Simulation summary

GdV2O4 (I41/amd) was studied in DFT (PBEsol) (remark: not the ground state), where its lattice constant a equals 6.735 Å and its lattice constant c equals 6.779 Å.

Within r2SCAN meta-GGA, Y5Bi4Se (I4/m) is found to have a lattice constant a of 9.822 Å and a lattice constant c of 6.239 Å.

Within r2SCAN meta-GGA, Ba2CaAl2P4 (P-1) is found to have a lattice constant a of 4.028 Å, a lattice constant b of 7.620 Å and a lattice constant c of 8.082 Å.

Ca3HfZr2N6 (C2/m) was studied in r2SCAN meta-GGA, where its lattice constant a equals 14.69 Å, its lattice constant b equals 3.300 Å and its lattice constant c equals 6.767 Å.

Within r2SCAN meta-GGA, TaSnSe2 (P-6m2) is found to have a lattice constant a of 3.434 Å, a lattice constant c of 9.243 Å, a density of 8.051 g/cm³, a mean distance to the nearest neighbour of 2.680 Å and a shortest distance between two atoms of 2.587 Å.

Y7CoI12 (R-3) was studied in r2SCAN meta-GGA, where its lattice constant a equals 15.53 Å and its lattice constant c equals 10.87 Å.

Within DFT (PBEsol), ordered Mg0.25Zn0.75S0.25Te0.75 (Amm2) is found to have a lattice constant a of 4.229 Å, a lattice constant b of 8.477 Å, a lattice constant c of 11.99 Å, a density of 4.907 g/cm³, a mean distance to the nearest neighbour of 2.531 Å and a mean distance from Zn to its 4 nearest neighbours of 2.575 Å.

Within r2SCAN meta-GGA, Pb incorporated on the Au sublattice (site 2 of 3) in ScAu3O6 (P-1) (11.1% Pb doping) is found to have a lattice constant a of 4.391 Å, a lattice constant b of 5.843 Å, a lattice constant c of 5.801 Å, a mean distance from the doped site to its 4 nearest neighbours of 2.206 Å and a change in volume per atom of 2.210 %.

Within r2SCAN meta-GGA, Ge incorporated on the Sn sublattice (8-fold site) in Sr2AgSn5 (I4mm) (1 in every 20 substituted) is found to have a lattice constant a of 6.601 Å, a lattice constant c of 10.86 Å, a mean distance from the doped site to its 8 nearest neighbours of 3.116 Å and a change in volume per atom of -0.817 %.

Cl incorporated on the F sublattice in PdNF (P-1) (1 in every 12 substituted) was studied in DFT (PBEsol), where its lattice constant a equals 3.001 Å, its lattice constant b equals 5.258 Å, its lattice constant c equals 5.602 Å, its mean distance from the doped site to its nearest neighbour equals 2.277 Å and its change in volume per atom equals 2.184 %.

Within HSE06 hybrid DFT, In substituting for Ag in Ag2O3 (Fdd2) (25% In) is found to have a lattice constant a of 11.02 Å, a lattice constant b of 13.27 Å, a lattice constant c of 3.494 Å, a mean distance from the doped site to its 4 nearest neighbours of 2.213 Å and a change in volume per atom of -2.058 %.

Mg incorporated on the In sublattice in Bi2Te3-type indium sesquitelluride (1 in every 14 substituted) was studied in r2SCAN+D3(BJ), where its lattice constant a equals 4.274 Å, its lattice constant c equals 28.92 Å, its mean distance from the doped site to its 6 nearest neighbours equals 2.969 Å and its change in volume per atom equals -1.056 %.

Within r2SCAN meta-GGA, Sr2AuCu (P2_1/m) is found to have a lattice constant a of 6.181 Å, a lattice constant b of 4.516 Å and a lattice constant c of 8.799 Å.

Within r2SCAN meta-GGA, Si substituting for Sb in In2Ga2As3Sb (Fmm2) (1 in 4) is found to have a lattice constant a of 8.368 Å, a lattice constant b of 8.442 Å, a lattice constant c of 12.04 Å, a mean distance from the doped site to its 4 nearest neighbours of 2.495 Å and a change in volume per atom of -1.660 %.

Sn incorporated on the In sublattice in ordered In0.25Ga0.5Al0.25P (P3m1) (1 in every 4 substituted) was studied in r2SCAN meta-GGA, where its lattice constant a equals 3.938 Å, its lattice constant c equals 12.95 Å, its mean distance from the doped site to its 4 nearest neighbours equals 2.531 Å and its change in volume per atom equals 0.414 %.

Within DFT (PBEsol), MnFeCo2Ni4 (P4mm) is found to have a lattice constant a of 3.487 Å and a lattice constant c of 6.995 Å.

In incorporated on the Cu sublattice in Pt2CuAl (P4/mmm) (25% In doping) was studied in r2SCAN meta-GGA, where its lattice constant a equals 4.001 Å, its lattice constant c equals 3.586 Å, its mean distance from the doped site to its 12 nearest neighbours equals 2.801 Å and its change in volume per atom equals 4.364 %.

N incorporated on the C sublattice in SrHfB2C2 (P-3m1) (1 in every 8 substituted) was studied in r2SCAN meta-GGA, where its lattice constant a equals 2.960 Å, its lattice constant c equals 8.228 Å, its mean distance from the doped site to its 3 nearest neighbours equals 1.749 Å and its change in volume per atom equals 0.010 %.

Bi incorporated on the Si sublattice in silicon(II) chloride (SiCl2) (Pnma) (1 in every 8 substituted) was studied in r2SCAN+D3(BJ), where its lattice constant a equals 6.611 Å, its lattice constant b equals 3.856 Å, its lattice constant c equals 13.56 Å, its mean distance from the doped site to its 2 nearest neighbours equals 2.614 Å and its change in volume per atom equals 4.633 %.

Within r2SCAN meta-GGA, Y2IrPd3Ga4 (P-4m2) is found to have a lattice constant a of 4.171 Å and a lattice constant c of 10.43 Å.

Within DFT (PBEsol), Hf2CrIn (P4/mmm) is found to have a lattice constant a of 3.258 Å, a lattice constant c of 6.981 Å, a density of 11.74 g/cm³, a mean distance to the nearest neighbour of 2.819 Å and a shortest distance between two atoms of 2.740 Å.

Within r2SCAN meta-GGA, Sc4O5 (I4/m) is found to have a lattice constant a of 6.947 Å and a lattice constant c of 4.335 Å.

Ti4GaC2 (Cmcm) was studied in r2SCAN meta-GGA, where its lattice constant a equals 3.152 Å, its lattice constant b equals 10.48 Å and its lattice constant c equals 11.01 Å.

Te substituting for Ta in 2H-TaSe2 (P63/mmc) (1 in 8) was studied in r2SCAN+D3(BJ), where its lattice constant a equals 3.506 Å, its lattice constant c equals 12.94 Å, its mean distance from the doped site to its 6 nearest neighbours equals 2.765 Å and its change in volume per atom equals 3.325 %.

Gd substituting for Mo in A15 Mo3Si (Pm-3n) (1 in 24) was studied in DFT (PBEsol), where its lattice constant a equals 4.889 Å, its mean distance from the doped site to its 14 nearest neighbours equals 2.886 Å and its change in volume per atom equals 1.732 %.

Within r2SCAN meta-GGA, SnSi11 (P31m) is found to have a lattice constant a of 6.745 Å and a lattice constant c of 6.450 Å.

Al4Nb3C6 (R-3m) was studied in r2SCAN meta-GGA, where its lattice constant a equals 3.259 Å and its lattice constant c equals 47.81 Å.

Within r2SCAN meta-GGA, HfZrIr6 (P4/mmm) is found to have a lattice constant a of 5.582 Å and a lattice constant c of 3.952 Å.

Within r2SCAN meta-GGA, Sn incorporated on the B sublattice (site 5 of 5) in magnesium heptaboride (MgB7) (Imma) (1 in every 56 substituted) is found to have a lattice constant a of 6.036 Å, a lattice constant b of 10.62 Å, a lattice constant c of 8.175 Å, a mean distance from the doped site to its 6 nearest neighbours of 2.205 Å and a change in volume per atom of 3.994 %.

Au incorporated on the Pd sublattice in CaPd4Ge2 (P4_2/mnm) (1 in every 16 substituted) was studied in r2SCAN meta-GGA, where its lattice constant a equals 7.932 Å, its lattice constant c equals 3.851 Å, its mean distance from the doped site to its 9 nearest neighbours equals 2.789 Å and its change in volume per atom equals 0.747 %.

Rh incorporated on the Co sublattice in La5CoSn (P4/mmm) (1 in every 4 substituted) was studied in r2SCAN meta-GGA, where its lattice constant a equals 5.009 Å, its lattice constant c equals 8.316 Å, its mean distance from the doped site to its 8 nearest neighbours equals 3.038 Å and its change in volume per atom equals 0.864 %.

Within r2SCAN meta-GGA, La6In2O (Fm-3m) is found to have a lattice constant a of 10.26 Å.